{"formula": "TiW", "sg": "P21/m", "case": "+1% biaxial strain in the (001) plane", "xc": "r2SCAN", "minimum optical phonon frequency ω_min at the Γ point (imaginary modes negative) [1/cm]": 134.2}